GeSi7 (space group Cm) by DFT (PBEsol) => ⟨d⟩ from the Ge site to its 4 NNs 2.390 Å
ordered Hf0.5Zr0.5N (space group P4/nmm) by optB88-vdW => density of states within about 0.2 eV of the Fermi energy 0.314 states/eV per atom
Ga3Te2S (space group P-3m1) by SevenNet-l3i5 (machine-learned potential) => Hill-averaged shear modulus GH 15.41 GPa, isotropic Young's modulus in the Voigt–Reuss–Hill (VRH) scheme 41.51 GPa, C11 66.94 GPa, C12 41.14 GPa, C13 34.70 GPa, C33 55.72 GPa
GaVC2 (space group P3m1) by DFT (PBE) => theoretical band-gap energy 0.43 eV
InAl2As3 (space group P3m1), +2.4% uniaxial deformation along [0001] by r2SCAN meta-GGA => atomic volume 25.0 Å^3/atom
GeSi13 (space group R3) by SCAN => theoretical minimum direct band gap 1.697 eV
A-type Y2O3 by GLLB-SC => theoretical minimum direct band gap 7.858 eV; vs experiment: Y2O3 (Ia-3): band gap = 5.6 eV (approximate)
Ba2ZrTiO6 (space group P4mm), +3% (110) biaxial strain by DFT (PBE) => lattice constant a 4.179 Å, lattice constant c 8.492 Å, density 5.715 g cm⁻³, mean nearest-neighbour (NN) spacing 2.187 Å, minimum distance from Zr to its nearest neighbors 2.035 Å, largest Zr–ligand distance in the first coordination shell 2.415 Å